{"formula": "CuZnGePN₄", "sg": "I4̄", "case": "temperature: 300, grain: 20", "xc": "r2SCAN", "κph ∥ c (300 K, BTE, r2SCAN) [W/(m·K)]": 16.58}
{"formula": "Zn₂O(TeO₃)", "sg": "P2₁3", "case": "temperature: 300", "xc": "r2SCAN", "κph ∥ c (300 K, BTE, r2SCAN) [W/(m·K)]": 1.44}
{"formula": "NaTl₂AgMo₉Se₁₁", "sg": "Cc", "case": "temperature: 300", "xc": "r2SCAN", "κph ∥ c (300 K, BTE, r2SCAN) [W/(m·K)]": 0.30}
{"formula": "KAl3SnP4", "sg": "P3m1", "case": "temperature: 300", "xc": "r2SCAN+rVV10", "κph ∥ c (300 K, BTE, r2SCAN) [W/(m·K)]": 2.60}
{"formula": "TiPdPb", "sg": "F4̄3m", "case": "temperature: 300", "xc": "r2SCAN", "κph ∥ c (300 K, BTE, r2SCAN) [W/(m·K)]": 9.08}
{"formula": "TlIn₃S₃", "sg": "Pnnm", "case": "temperature: 300", "xc": "r2SCAN", "κph ∥ c (300 K, BTE, r2SCAN) [W/(m·K)]": 1.67}
{"formula": "Na₂YO₂F", "sg": "P3̄m1", "case": "temperature: 300", "xc": "r2SCAN", "κph ∥ c (300 K, BTE, r2SCAN) [W/(m·K)]": 2.68}
{"formula": "BC₂As", "sg": "I4̄2d", "case": "temperature: 300, grain: 20", "xc": "r2SCAN", "κph ∥ c (300 K, BTE, r2SCAN) [W/(m·K)]": 182.48}
{"formula": "YWB₄", "sg": "Pbam", "case": "temperature: 300", "xc": "r2SCAN", "κph ∥ c (300 K, BTE, r2SCAN) [W/(m·K)]": 55.40}
{"formula": "ZrSn2O6", "sg": "Cmmm", "case": "temperature: 300", "xc": "r2SCAN", "κph ∥ c (300 K, BTE, r2SCAN) [W/(m·K)]": 33.38}
{"formula": "Rb4SnO4", "sg": "P212121", "case": "temperature: 300", "xc": "r2SCAN", "κph ∥ c (300 K, BTE, r2SCAN) [W/(m·K)]": 0.47}
{"formula": "BeGeS₂Cl₂", "sg": "I4̄2d", "case": "temperature: 300", "xc": "r2SCAN", "κph ∥ c (300 K, BTE, r2SCAN) [W/(m·K)]": 1.29}
{"formula": "alpha-copper gallium oxide", "case": "temperature: 300", "xc": "r2SCAN", "κph ∥ c (300 K, BTE, r2SCAN) [W/(m·K)]": 42.72, "relative increase in r²SCAN κ_lat at room temperature on removing phonon-isotope scattering [%]": 1.8}
{"formula": "ZnTeO3", "sg": "Pbca", "case": "temperature: 300", "xc": "r2SCAN+rVV10", "κph ∥ c (300 K, BTE, r2SCAN) [W/(m·K)]": 2.08}
{"formula": "Al₂WO₆", "sg": "P4₂/mnm", "case": "temperature: 300", "xc": "r2SCAN", "κph ∥ c (300 K, BTE, r2SCAN) [W/(m·K)]": 12.96}
{"formula": "MgZnSe2", "sg": "R3m", "case": "temperature: 300", "xc": "r2SCAN+rVV10", "κph ∥ c (300 K, BTE, r2SCAN) [W/(m·K)]": 12.49, "increase in lattice thermal conductivity on isotopic purification at room temperature (dispersion-corrected r2SCAN) [%]": 6.2}